DFT results

formula & symmetry & method & V/N [Å³ per atom] \\
\hline
monoclinic In$_3$Sb$_3$SeTe$_4$S$_4$ & Cm & PBE+D3(BJ) & 26.7 \\